Computed values

Nb2ON2F (C2/m) was studied in r²SCAN, where its average volume per atom equals 13.6 A^3/atom.
a cubic potassium auride(1 1 0) slab (No. 225) was studied in r²SCAN+rVV10, where its surface energy per unit area equals 0.30 J m⁻².